Calculated properties

1. Fe₂Al₂Si₃ in Fmm2, No. 42: r2SCAN formation energy 0.0 eV per atom
2. Sc₁₀Ti₁₃N₂₇ in C2/m, No. 12: r2SCAN formation energy -1.8 eV per atom
3. Sr₄VO₆ in I4/mmm, No. 139: HSE06 formation energy -2.8 eV per atom
4. Zn3VO5 in P21: r²SCAN+U formation energy -1.9 eV per atom
5. CuInGe₂P₄ in P4̄2₁m, No. 113: r²SCAN+rVV10 formation energy -0.2 eV per atom
6. Ag₃RhHfO₅ in C2/m, No. 12, no spin: r2SCAN formation energy -1.4 eV per atom
7. perovskite YGaO3 in Pnma: r2SCAN formation energy -3.0 eV per atom
8. A15 niobium: r2SCAN formation energy 0.1 eV per atom